Calculated properties

When a single Mo adatom on Cu(100) with Sb in a quarter of its top layer is calculated with PBEsol (remark: not checked against measurements; the adatom is metastable, as it's lower once it enters or rearranges the surface; the added element's arrangement is assumed), the E_exch, barrier for swapping with a top-layer atom is 0.001 eV.

When a single Al adatom on Al(111) with Zn in a quarter of its top layer is calculated with r2SCAN+rVV10 (remark: not checked against measurements; a lower route may have been missed; the added element's arrangement is assumed), the E_exch, barrier for swapping with a top-layer atom is 0.366 eV.

When a single Mo adatom on a pseudomorphic two-layer Pd film on Mo(110) is calculated with PBEsol (remark: not checked against measurements; the search for paths was incomplete; a lower route may have been missed; a lower site may have been missed; the adatom is metastable, as it's lower once it enters or rearranges the surface; it may sink or react before it hops; the adatom is partly embedded, or the surface buckles under it; probably depends on the cell's size; the added element's arrangement is assumed), the E_exch, barrier for swapping with a top-layer atom is 0.241 eV.

We ran RPBE on a single Ir adatom on Ir(111) with 25% of the surface-layer atoms replaced by Pb (remark: not checked against measurements; the adatom is metastable, as it's lower once it enters or rearranges the surface; it may sink or react before it hops; the added element's arrangement is assumed) and found that its E_exch, barrier for swapping with a top-layer atom is 0.585 eV.